First-principles data

Si on Hf's site next to Zr on Hf's site in monoclinic HfO2 in P21/c (charge +1, spin 1/2, about C1 symmetry, nucleus: Hf with 7 O at 2.02 to 2.39 Å, 2.07 Å from the atom with the most spin) was studied in HSE06, where its Voronoi spin population of the atom equals -0.015 electrons, its s-orbital spin population in the atom's PAW sphere equals -0.001 electrons, its p-projected spin magnetization within the atom's PAW sphere equals -0.001 electrons and its d-orbital spin population in the atom's PAW sphere equals -0.014 electrons.